First-principles data

At the r2SCAN level, Bi interstitial in a-Ru₃₇Ta₃₇N₂₆ (relaxed from the largest voids, site-averaged) (remark: this method missed its lab check; a learned potential made the glass; single hops understate the barrier to diffusion) shows a lowest hopping barrier (single jump) of 3.50 eV and a solution energy at the easiest hop's saddle against bulk Bi of 6.30 eV.
According to RPBE on r2SCAN geometries, Si interstitial in a-Ru₅₀Zr₅₀ (relaxed from the largest voids, site-averaged) (remark: the same calculation in r2SCAN missed its lab check; a learned potential made the glass; some hops don't start from their lowest state; single hops understate the barrier to diffusion) has a lowest hopping barrier (single jump) of 1.04 eV.
According to PBEsol on r2SCAN geometries, interstitial V in amorphous Ta₄N (relaxed from the largest voids, site-averaged) (remark: the same calculation in r2SCAN missed its lab check; a learned potential made the glass; some hops end in hardly any well; single hops understate the barrier to diffusion) has a lowest hopping barrier (single jump) of 1.97 eV and a solution energy at the easiest hop's saddle against bulk V of 1.86 eV.
At the RPBE on r2SCAN geometries level, Ga interstitial in a-Ru₃₇Ta₃₇N₂₆ (relaxed from the largest voids, site-averaged) (remark: the same calculation in r2SCAN missed its lab check; a learned potential made the glass; other atoms move most in some hops; single hops understate the barrier to diffusion) shows a lowest hopping barrier (single jump) of 1.20 eV and a solution energy at the easiest hop's saddle against bulk Ga of 1.96 eV.
At the r2SCAN level, K interstitial in a-Ni₅₅W₄₅ (relaxed from the largest voids, site-averaged) (remark: this method missed its lab check; a learned potential made the glass; other atoms move most in some hops; single hops understate the barrier to diffusion) shows a lowest hopping barrier (single jump) of 2.05 eV.
According to r2SCAN, Re interstitial in a-Ru₄₆W₂₈N₂₆ (relaxed from the largest voids, site-averaged) (remark: this method missed its lab check; a learned potential made the glass; single hops understate the barrier to diffusion) has a lowest hopping barrier (single jump) of 1.57 eV.
At the r2SCAN level, Hf interstitial in a-Ni₅₀Zr₅₀ (relaxed from the largest voids, site-averaged) (remark: this method missed its lab check; a learned potential made the glass; other atoms move most in some hops; single hops understate the barrier to diffusion) shows a lowest hopping barrier (single jump) of 1.23 eV.
According to RPBE on r2SCAN geometries, Y interstitial in a-Ti₄₇N₃₃O₂₀ (relaxed from the largest voids, site-averaged) (remark: the same calculation in r2SCAN missed its lab check; a learned potential made the glass; other atoms move most in some hops; single hops understate the barrier to diffusion) has a lowest hopping barrier (single jump) of 1.65 eV and a solution energy at the easiest hop's saddle against bulk Y of 0.78 eV.
According to PBEsol on r2SCAN geometries, La interstitial in a-Ta₅₀C₂₅N₂₅ (relaxed from the largest voids, site-averaged) (remark: the same calculation in r2SCAN missed its lab check; a learned potential made the glass; other atoms move most in some hops; single hops understate the barrier to diffusion) has a lowest hopping barrier (single jump) of 2.71 eV and a solution energy at the easiest hop's saddle against bulk La of 3.11 eV.
At the r2SCAN level, Pd interstitial in a-W₄N (relaxed from the largest voids, site-averaged) (remark: this method missed its lab check; a learned potential made the glass; some hops end in hardly any well; single hops understate the barrier to diffusion) shows a lowest hopping barrier (single jump) of 2.02 eV.
At the PBEsol on r2SCAN geometries level, an extra La atom in amorphous W36Si14N50 (relaxed from the largest voids, mean over sites) (remark: the same calculation in r2SCAN missed its lab check; a learned potential made the glass; the glass settled further at some sites; single hops understate the barrier to diffusion) shows a lowest hopping barrier (single jump) of 2.48 eV and a solution energy at the easiest hop's saddle against bulk La of -0.40 eV.
According to r2SCAN, In interstitial in a-Ti₄₇N₃₃O₂₀ (relaxed from the largest voids, site-averaged) (remark: this method missed its lab check; a learned potential made the glass; the glass settled further at some sites; a lower path may be missing; single hops understate the barrier to diffusion) has a lowest hopping barrier (single jump) of 1.74 eV and a solution energy at the easiest hop's saddle against bulk In of 3.25 eV.